Calculated properties

According to r2SCAN meta-GGA, CeFe2Ge2 in #139 has a V/N of 17.6 A^3/atom. At the r2SCAN meta-GGA level, HfCoSi3 in #65 shows a V/N of 14.6 A^3/atom. According to r2SCAN meta-GGA, ScZr2N3 in #164 has a V/N of 11.8 A^3/atom. According to r2SCAN meta-GGA, Zr2RuSi2 in C2/m has a V/N of 16.9 A^3/atom. According to r2SCAN meta-GGA, SrAg7F12 in Cm has a V/N of 15.1 A^3/atom. At the r2SCAN meta-GGA level, β-CaCu shows a V/N of 23.6 A^3/atom. According to r2SCAN meta-GGA, Ca2YAg3 in #123 has a V/N of 24.7 A^3/atom. According to r²SCAN+rVV10, C17H15BrOS in #4 has a V/N of 10.0 A^3/atom. At the r²SCAN+U+rVV10 level, HgNi2I6 in P-31m shows a V/N of 32.3 A^3/atom. According to r2SCAN meta-GGA, CaIrPdGe2 in I-4m2 has a V/N of 18.3 A^3/atom. According to r²SCAN+U, Li6Ni2O7 in #2 has a V/N of 8.4 A^3/atom. At the r2SCAN meta-GGA level, La2Mn3FeGe4 in P-4m2 shows a V/N of 19.4 A^3/atom. At the r2SCAN meta-GGA level, In2GaSn3 in Cmmm shows a V/N of 25.6 A^3/atom. According to r2SCAN meta-GGA, Pt5GaAl2 in Pbam has a V/N of 14.6 A^3/atom. According to r2SCAN meta-GGA, YPtGa4 in P-1 has a V/N of 18.3 A^3/atom. According to r²SCAN+U, Rb2BaU2O7 in #139 has a V/N of 18.3 A^3/atom. At the r2SCAN meta-GGA level, ZrNbAl6 in #123 shows a V/N of 16.6 A^3/atom. At the r2SCAN meta-GGA level, AcCdSi in #74 shows a V/N of 26.6 A^3/atom. According to r2SCAN meta-GGA, Cu2ZnAl in #123 has a V/N of 12.6 A^3/atom. At the r2SCAN meta-GGA level, MnCo3Ge2 in #164 shows a V/N of 11.7 A^3/atom. At the r2SCAN meta-GGA level, Na3Ce2ThS6 in #12 shows a V/N of 24.6 A^3/atom. According to r2SCAN meta-GGA, ScCoPdSn in #216 has a V/N of 16.6 A^3/atom. According to r2SCAN meta-GGA, Sc2Pt3In2 in #12 has a V/N of 19.7 A^3/atom. At the r2SCAN meta-GGA level, Ca4Ni4Ge3 in #63 shows a V/N of 19.2 A^3/atom. At the r2SCAN meta-GGA level, Nb3VIr4 in #10 shows a V/N of 15.4 A^3/atom. According to r2SCAN meta-GGA, CaPd4ZnSb2 in #166 has a V/N of 19.2 A^3/atom. According to r2SCAN meta-GGA, Pd6AlBi in #123 has a V/N of 15.8 A^3/atom. According to r2SCAN meta-GGA, FeAs4 in #20 has a V/N of 17.5 A^3/atom. According to r2SCAN meta-GGA, Eu2GeMoO8 in #82 has a V/N of 12.5 A^3/atom. According to r²SCAN+U, Cr3O4 in I41/amd has a V/N of 10.4 A^3/atom. At the r²SCAN+rVV10 level, Rb2PbGeCl6 in #1 shows a V/N of 30.6 A^3/atom. According to r2SCAN meta-GGA, Sc3Zr8 in #12 has a V/N of 23.5 A^3/atom.